Simulation summary

| crystal | space group | case | functional | result |
|---|---|---|---|---|
| Ca4Cu3Ag3Ga2 | R-3m | superlattice, 1/1 stacking | DFT (PBEsol) | elastic constant C33 99.44 GPa; elastic constant C44 21.79 GPa; Poisson's ratio (Hill average) 0.321; longitudinal speed of sound in a polycrystal 4.159 km/s; transverse speed of sound in a polycrystal 2.134 km/s; elastic Debye temperature 266.0 K |
| Mg2RuAg | P4/mmm | - | hybrid DFT (HSE06) | elastic constant C33 147.1 GPa; elastic constant C44 70.57 GPa; highest zone-centre vibration of the computed cell 313.5 cm⁻¹; Poisson's ratio (Hill average) 0.265; longitudinal speed of sound in a polycrystal 5.139 km/s; transverse speed of sound in a polycrystal 2.906 km/s |
| AlB2-type YB2 | - | - | DFT (r2SCAN) | elastic constant C33 355.3 GPa; elastic constant C44 167.1 GPa; Poisson's ratio (Hill average) 0.142; longitudinal speed of sound in a polycrystal 8.647 km/s; transverse speed of sound in a polycrystal 5.583 km/s; elastic Debye temperature 793.7 K |
| PdTeSe | P-3m1 | 2 + 2 superlattice | rVV10 | elastic constant C33 61.67 GPa; elastic constant C44 12.56 GPa; Poisson's ratio (Hill average) 0.353 |
| ordered AgAl0.5Ga0.5S2 | P3m1 | superlattice, 1/1 stacking | DFT (PBEsol) | elastic constant C33 194.9 GPa; elastic constant C44 20.76 GPa; Poisson's ratio (Hill average) 0.339; longitudinal speed of sound in a polycrystal 5.039 km/s; transverse speed of sound in a polycrystal 2.485 km/s; elastic Debye temperature 316.3 K |
| VCrN | P-31m | 2 + 2 superlattice | DFT (PBEsol) | elastic constant C33 452.2 GPa; elastic constant C44 173.5 GPa; Poisson's ratio (Hill average) 0.282; longitudinal speed of sound in a polycrystal 8.755 km/s; transverse speed of sound in a polycrystal 4.827 km/s; elastic Debye temperature 749.9 K |
| NbSeS | R3m | superlattice, 1/1 stacking | rVV10 | elastic constant C33 57.01 GPa; elastic constant C44 10.13 GPa; Poisson's ratio (Hill average) 0.279 |
| 3R-NbSe2 | - | - | HSE06+D3(BJ) | elastic constant C33 85.02 GPa; elastic constant C44 22.45 GPa; Poisson's ratio (Hill average) 0.231 |